Simulation summary

| compound | space group | system | theory | ΔV/V0 at shear strain γ = 1.4% [%] | ΔV/V0 at shear strain γ = 3.5% [%] | ΔV/V0 at shear strain γ = 7% [%] | ΔV/V0 at shear strain γ = 10.5% [%] | ΔV/V0 at shear strain γ = 14% [%] | ΔV/V0 at shear strain γ = 17.5% [%] |
|---|---|---|---|---|---|---|---|---|---|
| GaSb | F-43m | in shear on (110) along [001], other stresses relaxed | DFT (r2SCAN) | 0.0 | 0.0 | 0.1 | 0.3 | 0.5 | 0.8 |
| GaN | P63mc | ordered substitutional alloy with Sc occupying 1/6 of the Ga sites, wurtzite structure, neutral Ga5ScN6 cell of symmetry P31m, in shear on (10-10) along [-12-10], other stresses relaxed | DFT (r2SCAN) | 0.0 | 0.0 | -0.2 | -0.3 | -0.7 | -1.2 |